Computed values

[DFT (r2SCAN)] aluminum-doped In2O3 (Ia-3) containing 9.5×10²⁰ cm⁻³ of substitutional Al_In (3.12% of that sublattice), periodic array of neutral dopants, site beside 6 O, at the undoped r2SCAN lattice, site symmetry -3 (remark: not checked against measurements; another form is close in energy, and other methods may prefer it): average distance from Al to its nearest neighbors = 1.986 angstrom, off-centre displacement of aluminum = 0.00 angstrom, average nearest-neighbor distance of the replaced atom in the undoped crystal = 2.183 angstrom, mean Δa/a0 (free cell) = -0.387 %, ratio of linear lattice strain to dopant concentration, ε/N = -4.05 Å³, calculated strain-only band gap change ΔEg on doping = 0.066 eV